{"compound": "beta-Si3N4", "system": "interstitial H complexed with a N monovacancy (H_i–V_N), charge -3, spin 1/2, on the N site with 3 Si at a mean 1.74 Å, about Cs symmetry, nucleus: N with 3 Si at 1.68 to 2.06 Å, 2.06 Å from the atom with the most spin", "method": "PBEsol on HSE06 geometries", "isotropic ¹⁴N hfcc [MHz]": 37.1, "b(¹⁴N) in A∥ = a + 2b [MHz]": 1.78, "e²Qq/h (¹⁴N) [MHz]": -2.05, "net spin within the atom's Voronoi cell [electrons]": 0.053}
{"compound": "GaN", "system": "interstitial H complexed with a Ga monovacancy (H_i–V_Ga), charge 0, spin 1, about Cs symmetry, nucleus: N with 3 Ga at 1.88 to 1.89 Å, 3.41 Å from the atom with the most spin", "method": "PBEsol on HSE06 geometries", "isotropic ¹⁴N hfcc [MHz]": 11.0, "b(¹⁴N) in A∥ = a + 2b [MHz]": 5.71, "e²Qq/h (¹⁴N) [MHz]": -0.32, "net spin within the atom's Voronoi cell [electrons]": 0.260}
{"compound": "Si2N2O", "space_group": "Cmc2_1", "system": "O monovacancy complexed with substitutional Al on the Si site (V_O–Al_Si), charge 0, spin 1/2, about C1 symmetry, nucleus: N with 3 Si at 1.71 to 1.74 Å, 1.71 Å from the atom with the most spin, the 2nd highest in isotropic coupling's size of 3 such", "method": "hybrid DFT (HSE06)", "remark": "this charge is never the stable one", "isotropic ¹⁴N hfcc [MHz]": 18.4, "b(¹⁴N) in A∥ = a + 2b [MHz]": 3.90, "e²Qq/h (¹⁴N) [MHz]": -2.00, "EFG asymmetry parameter η": 0.32, "net spin within the atom's Voronoi cell [electrons]": 0.074, "Ns↑ − Ns↓ in the atom's PAW sphere [electrons]": 0.007}